Calculated properties

Within r2SCAN, half-Heusler HfPtGe is found to have a calculated band gap Eg of 1.31 eV.
NbSi₅Mo₂Ru₄ (space group I4/mmm) was studied in HSE06, where its calculated band gap Eg equals 0.00 eV.
CdWN2 (space group P63/mmc) was studied in LAK, where its calculated band gap Eg equals 0.00 eV.
Within TASK, In₂GaAlAs₄ (space group Pm) is found to have a calculated band gap Eg of 1.08 eV.